[GGA-PBEsol] tetragonal trisodium vanadate in I4̄2m, molybdenum-on-vanadium substitution, sublattice concentration 1/4: total magnetization of the cell = 1 μB
[GGA-PBE] tetragonal Mn ferrite in I4₁/amd, chromium-on-iron substitution, sublattice concentration 1/8: total magnetization of the cell = 14 μB, largest local spin magnetic moment μ_spin = 3.786 μB